Within r2SCAN+rVV10, a surface Ti atom (bonded to 8 Si, and to P of the adsorbate; level with the adsorbate-free surface's top heavy atom) beside intact adsorbed PH3 on clean (001) face of TiSi<sub>2</sub> in the C54 structure (at a coverage of 0.64/nm²) (remark: the thin slab distorts; the surface is metastable, as it has a lower form; at best metastable, as a reacted form is lower) is found to have a shortest Ti–Si bond length of 2.54 Å, a maximum Ti–Si bond length of 2.88 Å and a Ti–P bond length to the adsorbate of 2.58 Å.